Calculated properties

Calculations on the gas-phase dissociative electron attachment e⁻ + YCl2(SMe) → YCl2 + SMe⁻ with r²SCAN-D4//ωB97X-D3(BJ) (remark: not checked against measurements) yield an E_th (thermochemical, 0 K) of 2.00 eV.

With transition-state theory on r²SCAN+rVV10, we obtain for the reaction Ru(chd)(CO)3 → Ru(chd)(CO)2* + CO (Ru(chd)(CO)3 = tricarbonyl(1,3-cyclohexadiene)ruthenium) at a full inhibitor layer of acetic acid (bound by AcOH + OH* → C2H3O2* + H2O; 3.4 per nm²) on a-SiO2 (4.1 OH/nm²) (in-plane cell area 1.45 nm², pressure of the gas 10 Pa) (remark: not checked against measurements; one patch of a glass that a learned potential made; the slab has a lower form; with estimated vibrations) a log10[k_des(product) (s⁻¹)] at 250 °C of 11.1 and a log10 of the probability of reaction per gas-surface collision at 250 °C of -14.7.

Calculations on the splitting of Co(CH2CHCH2)(CO)* into Co(CO)* and CH2CHCH2* on the CoSi2(111) surface with silicon as the outermost layer with r²SCAN+rVV10//rev-vdW-DF2 (remark: this method puts whole depositions too far uphill) yield a reaction energy relative to isolated adsorbed species, without coadsorbate interactions of -0.47 eV.

Calculations on one NO molecule in fluorosilicate glass (SiOF) with 7% F (modelled as Si36F8O68) with rev-vdW-DF2 on r²SCAN+rVV10 geometries (remark: not checked against measurements; the glass is a bond-switching model; the search can miss sites where the gas takes an electron or reacts) yield an energy of solution at the energetically preferred site (w.r.t. the free gas, negative means bound, median of 5 model cells) of -0.28 eV.